Calculated properties

crystal, space group, case, theory, remark, result
La5N4P, C2/m, -, DFT-PBEsol, -, computed band-gap energy 0.0 eV
MgZnSe₂ (magnesium zinc selenide), Cm, -, MACE-MPA-0 (machine-learned potential), -, B_0 49 GPa
GdFeO3-type SrRuO₃, -, -1% [001] uniaxial strain, DFT-PBEsol, -, largest O–ligand distance in the first coordination shell 1.984 Å; average transverse strain 0.386 %
CrMnP2S6, C2, +1% biaxial strain in the (001) plane, vdW-DF, -, net magnetization 0.8 μB/atom
ScAlO₃ (scandium aluminum oxide), Cm, "ε = -3.6% along [001], all other strain components zero", DFT-PBEsol, -, m_h* (harmonic average over directions) 2.857 m_e; energy difference ΔE with respect to the unstrained lattice 10.79 meV/atom; uniaxial normal stress (compression negative) -7.440 GPa
Ti-W compound TiW₃, C2/m, +2% [010] uniaxial strain, PET-OMat-S (machine-learned potential), -, cell volume per atom 16 Å³ per atom
BiSbSe2Te, R3m, -, DFT (LDA), -, c33 60.76 GPa; c44 39.62 GPa
InB₅N₆, Cm, -, DFT-r2SCAN, -, average electron effective mass 0.64 m_e
CoNi₂Ge₆ (cobalt nickel germanide), I4/mmm, +1% (001) biaxial strain, DFT-PBE, -, unit-cell edge length a 4.090 Å; unit cell dimension c 16.96 Å; ρ 7.162 g/cm3; average nearest-neighbor distance 2.475 Å; shortest Ni–X distance (X in the first shell) 2.482 Å; largest Ni–ligand distance in the first coordination shell 2.507 Å
Sn₂GeSe₃, P3̄m1, "(0001) biaxial strain, ε_∥ = -2.25%, ε_⊥ = 0", DFT-PBE, -, energy difference ΔE with respect to the unstrained lattice 10.41 meV/atom; direction-averaged in-plane stress σ_ip (positive for tension) -2.898 GPa
HfWMo2N4, P2/m, at 6 GPa, DFT-PBE, -, "near-Fermi-level density of states (DOS, window half-width ≈ 0.2 eV) 0.442 states/eV per atom"
NaLaRuTaO₆, F4̄3m, -, DFT-PBEsol, doubtful, "near-Fermi-level density of states (DOS, window half-width ≈ 0.2 eV) 0.394 states/eV per atom; degree of spin polarisation around E_F -25.29 %; maximum local spin moment 0.443 μB"